Calculated properties

Zr segregated at the Σ9 (221)[1-10] symmetric tilt grain boundary in fcc Cu, Γ = 1/0.77 atoms/nm² / r2SCAN meta-GGA (remark: not checked against measurements) / free surface segregation energy E_seg (bulk Cu substitutional reference, most stable site on either fracture surface, exothermic negative): -0.48 eV